When the (101̄1) surface of AlPa₂C (P6₃/mmc, #194) is calculated with r2SCAN meta-GGA, the γ_surf is 1.2 J m⁻².

We ran r2SCAN meta-GGA on the (121) surface of Zr₃Te (I4̄, #82) and found that its γ_surf is 1.4 J m⁻².

When the (001) surface of ScCsTe₄ (P4/nbm, #125) is calculated with r2SCAN+rVV10 (remark: may be polar), the γ_surf is 0.6 J m⁻².

When the (0001) surface of Sb7Te (R3m) is calculated with r2SCAN+rVV10, the γ_surf is 0.2 J m⁻².